formula & functional & remark & result \\
\hline
Zr (0001)–LiYF₄ (112) interface & r2SCAN+rVV10 with HSE06 band edges & - & n-SBH 3.19 eV \\
NaBr (100) with a Cu (100) overlayer & r2SCAN+rVV10 with HSE06 band edges & this method failed a lab check: a barrier's change between two metals on one substrate & n-SBH 1.70 eV; p-SBH 3.63 eV \\
MgO₂H₂ (0001) with a Cu (111) overlayer & r2SCAN+rVV10 with HSE06 band edges & this method failed a lab check: a barrier's change between two metals on one substrate & n-SBH 4.67 eV; p-SBH 1.87 eV \\
Ti (112̄0)/1L-WSSe (Se side down) contact & r2SCAN+rVV10 with HSE06 band edges & this method failed a lab check: a barrier's change between two contacts, against spectra & n-SBH 0.660 eV; p-SBH 1.27 eV \\